| formula | case | theory | remark | initial-state O 1s core-level shift (CLS) from the mean O binding energy in the defect-free film [eV] | initial-state O 1s core-level shift (CLS) from the same atom's binding energy in the pristine structure [eV] |
|---|---|---|---|---|---|
| InGaZnO4 quenched into the amorphous state at 3 K ps⁻¹ | O atom (bonded to 1 In, 1 Ga and 1 Zn; to 1 In, 1 Ga and 2 Zn without the defect; 2.45 Å from the defect) at an O vacancy holding two H (charge +2; as one H on metal and a hydroxyl; the missing O was bonded to 1 In, 1 Ga and 1 Zn; nearest metals In at 2.0 Å, Ga at 2.0 Å, Zn at 2.5 Å, Zn at 2.9 Å and Ga at 2.9 Å) | DFT (r2SCAN) | not checked against measurements; a learned potential made the glass; without the cell's charged background, about 0.2 eV higher per unit of positive charge; with the core hole its sign may differ | 0.64 | 0.34 |
| amorphous In-Ga-Zn-O (In:Ga:Zn = 5:1:3) | O atom (bonded to 3 In and 1 Ga; to 2 In and 1 Ga without the defect; 2.68 Å from the defect) at an O vacancy (charge 0; the missing O was bonded to 2 In and 1 Zn; nearest metals In at 1.4 Å, In at 2.1 Å, Zn at 2.2 Å, In at 3.2 Å and Zn at 3.3 Å) | DFT (r2SCAN) | not checked against measurements; a learned potential made the glass; with the core hole its sign may differ | 0.29 | 0.04 |
| amorphous In-Ga-Zn-O (In:Ga:Zn = 10:1:1) | O atom (of a hydroxyl; neighbours Zn at 2.16 Å (which has 4 O), In at 2.31 Å (6 O), In at 2.34 Å (6 O); H at 0.980 Å; 0.98 Å from the defect) at interstitial H (charge -1; as a hydroxyl; nearest metals Zn at 2.5 Å, In at 2.6 Å, In at 2.6 Å, In at 3.0 Å and In at 3.3 Å) | DFT (r2SCAN) | not checked against measurements; a learned potential made the glass; it may ionize in a larger cell; metals trap two of the electrons, and in HSE06 such forms are almost never as stable as charge +1; without the cell's charged background, about 0.2 eV higher per unit of positive charge; with the core hole its sign may differ | 0.59 | 1.09 |
| amorphous In-Ga-Zn-O (In:Ga:Zn = 1:3:6) | O atom (bonded to 1 Ga and 3 Zn; 2.99 Å from the defect) at an O vacancy (charge 0; the missing O was bonded to 1 Ga and 3 Zn; nearest metals Ga at 1.6 Å, Zn at 1.6 Å, Zn at 1.9 Å, Zn at 2.5 Å and Zn at 3.3 Å) | DFT (r2SCAN) | not checked against measurements; a learned potential made the glass; with the core hole its sign may differ | 0.00 | 0.01 |
| amorphous In-Ga-Zn-O (In:Ga:Zn = 3:1:2) | O atom (bonded to 3 In and 1 Zn; to 2 In and 1 Zn without the defect; 2.93 Å from the defect) at interstitial H (charge -1; as H on metal; nearest metals Ga at 1.6 Å, Zn at 2.1 Å, In at 3.1 Å, Zn at 3.2 Å and In at 3.3 Å) | DFT (r2SCAN) | not checked against measurements; a learned potential made the glass; usually not the lowest form at this charge; includes a lasting rearrangement of the glass; without the cell's charged background, about 0.2 eV higher per unit of positive charge; with the core hole its sign may differ | 0.00 | 0.19 |
| amorphous In-Ga-Zn-O (In:Ga:Zn = 4:2:3) | O atom (bonded to 3 In and 1 Zn; to 2 In and 1 Zn without the defect; 3.58 Å from the defect) at interstitial H (charge -1; as a hydroxyl; nearest metals Zn at 2.5 Å, Zn at 2.5 Å, In at 2.6 Å, In at 2.9 Å and In at 3.0 Å) | DFT (r2SCAN) | not checked against measurements; a learned potential made the glass; it may ionize in a larger cell; metals trap two of the electrons, and in HSE06 such forms are almost never as stable as charge +1; without the cell's charged background, about 0.2 eV higher per unit of positive charge; with the core hole its sign may differ | -0.53 | -0.66 |
| amorphous In-Ga-Zn oxide (In:Ga:Zn = 2:1:1) | O atom (bonded to 1 In and 3 Zn; 3.10 Å from the defect) at interstitial H (charge -1; as a hydroxyl; nearest metals Zn at 2.5 Å, Zn at 2.6 Å, In at 2.6 Å, In at 2.8 Å and Ga at 2.8 Å) | DFT (r2SCAN) | not checked against measurements; a learned potential made the glass; metals trap two of the electrons, and in HSE06 such forms are almost never as stable as charge +1; includes a lasting rearrangement of the glass; without the cell's charged background, about 0.2 eV higher per unit of positive charge; with the core hole its sign may differ | 0.13 | 0.04 |
| amorphous In-Ga oxide (In:Ga = 2:1) | O atom (bonded to 3 In and 1 Ga; 2.89 Å from the defect) at an O vacancy holding one H (charge -1; as H on metal; the missing O was bonded to 2 In and 1 Ga; nearest metals In at 1.8 Å, In at 2.2 Å, Ga at 2.9 Å, Ga at 3.2 Å and Ga at 3.2 Å) | DFT (r2SCAN) | not checked against measurements; a learned potential made the glass; it may ionize in a larger cell; metals trap two of the electrons, and in HSE06 such forms are almost never as stable as charge +1; without the cell's charged background, about 0.2 eV higher per unit of positive charge; with the core hole its sign may differ | 0.32 | 0.04 |
| amorphous ternary oxide containing indium and gallium in a mole ratio of 3 to 1 | O atom (bonded to 1 In and 2 Ga; 3.98 Å from the defect) at interstitial H (charge -1; as H on metal; nearest metals In at 1.8 Å, In at 1.9 Å, Ga at 2.8 Å, Ga at 3.0 Å and Ga at 3.7 Å) | DFT (r2SCAN) | not checked against measurements; a learned potential made the glass; usually not the lowest form at this charge; without the cell's charged background, about 0.2 eV higher per unit of positive charge; with the core hole its sign may differ | -0.57 | -0.05 |
| amorphous In-Ga-Zn-O (In:Ga:Zn = 3:2:1) | O atom (bonded to 2 In, 1 Ga and 1 Zn; 3.77 Å from the defect) at an O vacancy holding one H (charge +1; as H on metal; the missing O was bonded to 2 In and 2 Ga; nearest metals Ga at 2.1 Å, In at 2.2 Å, In at 2.2 Å, Ga at 2.4 Å and In at 3.5 Å) | DFT (r2SCAN) | not checked against measurements; a learned potential made the glass; without the cell's charged background, about 0.2 eV higher per unit of positive charge; with the core hole its sign may differ | -0.28 | 0.00 |
| amorphous In-Zn oxide (In:Zn = 1:3) | O atom (bonded to 1 In and 4 Zn; to 1 In and 3 Zn without the defect; 3.36 Å from the defect) at an O vacancy (charge +2; the missing O was bonded to 2 In and 2 Zn; nearest metals In at 1.6 Å, Zn at 2.8 Å, In at 2.8 Å, Zn at 3.2 Å and Zn at 3.2 Å) | DFT (r2SCAN) | not checked against measurements; a learned potential made the glass; includes a lasting rearrangement of the glass; without the cell's charged background, about 0.2 eV higher per unit of positive charge; with the core hole its sign may differ | 0.48 | 0.17 |
| amorphous In-Ga-Zn-O (In:Ga:Zn = 1:3:2) | O atom (bonded to 1 In and 2 Ga; 3.55 Å from the defect) at an O vacancy (charge +2; the missing O was bonded to 2 In and 1 Zn; nearest metals In at 2.2 Å, In at 2.5 Å, Zn at 2.7 Å, Ga at 3.4 Å and Ga at 3.5 Å) | DFT (r2SCAN) | not checked against measurements; a learned potential made the glass; includes a lasting rearrangement of the glass; without the cell's charged background, about 0.2 eV higher per unit of positive charge; with the core hole its sign may differ | 0.19 | 0.19 |
| amorphous In-Ga-Zn-O (In:Ga:Zn = 2:1:2) | O atom (bonded to 3 In and 1 Zn; 2.73 Å from the defect) at interstitial H (charge -1; as H on metal; nearest metals In at 1.9 Å, In at 2.0 Å, Zn at 3.1 Å, Zn at 3.2 Å and In at 3.3 Å) | DFT (r2SCAN) | not checked against measurements; a learned potential made the glass; the structure isn't a minimum in HSE06; usually not the lowest form at this charge; without the cell's charged background, about 0.2 eV higher per unit of positive charge; with the core hole its sign may differ | -0.02 | -0.13 |
| Ga2O3 in the amorphous state | O atom (bonded to 3 Ga; 3.60 Å from the defect) at interstitial H (charge +1; as a hydroxyl; nearest metals Ga at 2.5 Å, Ga at 2.7 Å, Ga at 2.8 Å, Ga at 2.8 Å and Ga at 2.8 Å) | DFT (r2SCAN) | not checked against measurements; a learned potential made the glass; without the cell's charged background, about 0.2 eV higher per unit of positive charge; with the core hole its sign may differ | 0.28 | 0.29 |
| amorphous In-Ga-Zn-O (In:Ga:Zn = 1:1:2) | O atom (bonded to 3 In and 1 Zn; to 2 In and 1 Zn without the defect; 3.18 Å from the defect) at an O vacancy holding one H (charge -1; as H on metal; the missing O was bonded to 1 In, 1 Ga and 2 Zn; nearest metals Zn at 1.9 Å, Zn at 1.9 Å, In at 2.5 Å, Ga at 2.9 Å and In at 3.4 Å) | DFT (r2SCAN) | not checked against measurements; a learned potential made the glass; it may ionize in a larger cell; metals trap two of the electrons, and in HSE06 such forms are almost never as stable as charge +1; includes a lasting rearrangement of the glass; without the cell's charged background, about 0.2 eV higher per unit of positive charge; with the core hole its sign may differ | -0.01 | 0.39 |
| amorphous In-Ga-Zn-O (In:Ga:Zn = 2:2:1) | O atom (bonded to 2 In and 1 Ga; 3.73 Å from the defect) at interstitial H (charge +1; as a hydroxyl; nearest metals Ga at 2.3 Å, Ga at 2.5 Å, Zn at 2.6 Å, In at 2.7 Å and Zn at 3.2 Å) | DFT (r2SCAN) | not checked against measurements; a learned potential made the glass; without the cell's charged background, about 0.2 eV higher per unit of positive charge; with the core hole its sign may differ | -0.02 | 0.06 |
| amorphous ternary oxide containing indium and gallium in a mole ratio of 1 to 5 | O atom (bonded to 1 In and 2 Ga; 2.79 Å from the defect) at interstitial H (charge -1; as H on metal; nearest metals Ga at 1.6 Å, Ga at 2.0 Å, Ga at 2.4 Å, In at 3.1 Å and Ga at 3.2 Å) | DFT (r2SCAN) | not checked against measurements; a learned potential made the glass; usually not the lowest form at this charge; without the cell's charged background, about 0.2 eV higher per unit of positive charge; with the core hole its sign may differ | -0.93 | -0.08 |
| amorphous In2O3 | O atom (of a hydroxyl; neighbours In at 2.19 Å (which has 5 O), In at 2.24 Å (7 O), In at 2.28 Å (6 O); H at 1.004 Å; 1.0 Å from the defect) at interstitial H (charge -1; as a hydroxyl; nearest metals In at 2.4 Å, In at 2.5 Å, In at 2.6 Å, In at 2.8 Å and In at 3.1 Å) | DFT (r2SCAN) | not checked against measurements; a learned potential made the glass; the structure isn't a minimum in HSE06; metals trap two of the electrons, and in HSE06 such forms are almost never as stable as charge +1; includes a lasting rearrangement of the glass; without the cell's charged background, about 0.2 eV higher per unit of positive charge; with the core hole its sign may differ | 0.67 | 0.66 |
| amorphous In-Ga-Zn-O (In:Ga:Zn = 3:1:1) | O atom (bonded to 4 In; 3.82 Å from the defect) at interstitial H (charge +1; as a hydroxyl; nearest metals In at 2.4 Å, In at 2.5 Å, In at 2.6 Å, Ga at 3.1 Å and In at 3.1 Å) | DFT (r2SCAN) | not checked against measurements; a learned potential made the glass; without the cell's charged background, about 0.2 eV higher per unit of positive charge; with the core hole its sign may differ | -0.02 | 0.20 |
| amorphous ternary oxide containing indium and gallium in a mole ratio of 1 to 1 | O atom (bonded to 3 In and 1 Ga; 3.93 Å from the defect) at an O vacancy holding one H (charge -1; as H on metal; the missing O was bonded to 3 In; nearest metals In at 1.7 Å, In at 1.9 Å, In at 2.4 Å, Ga at 3.4 Å and In at 3.4 Å) | DFT (r2SCAN) | not checked against measurements; a learned potential made the glass; metals trap two of the electrons, and in HSE06 such forms are almost never as stable as charge +1; without the cell's charged background, about 0.2 eV higher per unit of positive charge; with the core hole its sign may differ | -0.64 | 0.02 |
| amorphous In-Ga-Zn-O (In:Ga:Zn = 1:1:4) | O atom (bonded to 1 In, 1 Ga and 1 Zn; 3.66 Å from the defect) at an O vacancy holding two H (charge +2; as one H on metal and a hydroxyl; the missing O was bonded to 2 Ga and 1 Zn; nearest metals Ga at 1.8 Å, Zn at 1.9 Å, Ga at 2.0 Å, Ga at 3.2 Å and Ga at 3.4 Å) | DFT (r2SCAN) | not checked against measurements; a learned potential made the glass; without the cell's charged background, about 0.2 eV higher per unit of positive charge; with the core hole its sign may differ | -0.56 | -0.26 |
| amorphous ternary oxide containing indium and zinc in a mole ratio of 1 to 1 | O atom (bonded to 3 In and 1 Zn; 2.85 Å from the defect) at an O vacancy (charge 0; the missing O was bonded to 1 In and 3 Zn; nearest metals In at 1.5 Å, Zn at 1.7 Å, Zn at 2.4 Å, Zn at 2.4 Å and In at 3.4 Å) | DFT (r2SCAN) | not checked against measurements; a learned potential made the glass; with the core hole its sign may differ | 0.16 | -0.14 |
| amorphous In-Ga-Zn-O (In:Ga:Zn = 1:2:1) | O atom (bonded to 2 Ga and 1 Zn; to 1 In and 2 Ga without the defect; 2.58 Å from the defect) at an O vacancy (charge +2; the missing O was bonded to 2 Ga and 1 Zn; nearest metals Zn at 2.2 Å, Ga at 2.3 Å, Ga at 2.6 Å, Zn at 3.3 Å and Zn at 3.5 Å) | DFT (r2SCAN) | not checked against measurements; a learned potential made the glass; without the cell's charged background, about 0.2 eV higher per unit of positive charge; with the core hole its sign may differ | -0.46 | -0.43 |